Simulation summary

At the HSE06+BSE level, Na₂GeMoN₄ (No. 82) (+1.6% [001] uniaxial strain) shows a ground-state direct-exciton binding energy of 0.512 eV and a lowest dipole-allowed exciton energy of 2.537 eV.
At the HSE06+BSE level, YSc3O8 (Cm) shows a ground-state direct-exciton binding energy of 1.121 eV, a lowest dipole-allowed exciton energy of 4.324 eV and a BSE refractive index at 589 nm of 2.128.
According to HSE06+BSE, ordered Sc₀.₂₅Al₀.₇₅N (No. 38) (P = 4 GPa) has a ground-state direct-exciton binding energy of 0.309 eV and a BSE refractive index at 589 nm of 2.364.
At the HSE06+BSE level, KZn2BO3Cl2 (R32) shows a ground-state direct-exciton binding energy of 1.173 eV, a lowest dipole-allowed exciton energy of 4.836 eV and a BSE refractive index at 589 nm of 1.624.
According to HSE06+BSE, ordered AlTeCl₀.₅Br₀.₅ (No. 8) has a ground-state direct-exciton binding energy of 0.986 eV.
According to HSE06+BSE, Na₂RbSbO₄ (No. 121) has a ground-state direct-exciton binding energy of 1.724 eV, a lowest dipole-allowed exciton energy of 3.362 eV and a BSE refractive index at 589 nm of 1.815.
At the HSE06+BSE level, LiMgTlF4 (I4mm) shows a ground-state direct-exciton binding energy of 1.067 eV, a lowest dipole-allowed exciton energy of 3.725 eV and a BSE refractive index at 589 nm of 1.820.
According to HSE06+BSE, SrO₂ (No. 15) ((001) plane strained biaxially by -0.75%) has a ground-state direct-exciton binding energy of 2.478 eV, a lowest dipole-allowed exciton energy of 4.686 eV and a BSE refractive index at 589 nm of 1.837.
At the HSE06+BSE level, beta-Si₃N₄ (No. 176) shows a ground-state direct-exciton binding energy of 0.442 eV and a BSE refractive index at 589 nm of 2.057. Experimentally, it has a refractive index of 2.05 (β, at 589 nm, in the basal plane). Experimentally, Si3N4 (γ (spinel type), Fd-3m) has an exciton binding energy of 0.6 eV.
According to HSE06+BSE, RbH₂SeI (No. 51) has a ground-state direct-exciton binding energy of 1.139 eV and a BSE refractive index at 589 nm of 1.973.
At the HSE06+BSE level, Sc2ZnO4 (R3m) shows a ground-state direct-exciton binding energy of 0.386 eV, a lowest dipole-allowed exciton energy of 4.344 eV and a BSE refractive index at 589 nm of 2.105.
At the HSE06+BSE level, BaTeO₃ (No. 11) shows a ground-state direct-exciton binding energy of 0.857 eV, a lowest dipole-allowed exciton energy of 3.063 eV and a BSE refractive index at 589 nm of 2.096.